Simulation summary

At the r2SCAN meta-GGA level, Ba2CuHgO4 [P4/mmm, tetragonal] shows a site magnetic moment (max.) of 0.48 μ_B, a net magnetization of 0.00 T and an energy gain of the FM state over the most stable alternative spin configuration of -52 meV per magnetic atom.
According to r2SCAN meta-GGA, Fe2Mn [Cmcm, orthorhombic] has a site magnetic moment (max.) of 3.51 μ_B, a net magnetization of 0.00 T, a magnitude of the spin polarisation of the Fermi-level density of states of 0.00 % and an energy gain of the FM state over the most stable alternative spin configuration of -63 meV per magnetic atom.